am-InGaZnO4 with a surface OH concentration of 6.9 per nm², F atom (in F6Mo; bonded to Mo; one of 3 alike) of reacted MoF6 (turned into F6MoO (with O from the slab, on In and Zn)), surface coverage 0.86 nm⁻² by r2SCAN ΔSCF on r2SCAN+rVV10 geometries (remark: not checked against measurements; one small patch, and a learned potential made the glass; the surface is metastable, as it has a lower form; other products may be lower) → F 1s initial-state shift vs. Mo-bound F in MoF6(g) -2.14 eV
CH4 on a-SiO2 with 4.1 F per nm², 0.69 intact molecules per nm² by HSE06-D3//r2SCAN+rVV10 (remark: not checked against measurements; one small patch, and a learned potential made the glass; the surface is metastable, as it has a lower form) → energy of adsorption, negative when adsorption is favorable -0.24 eV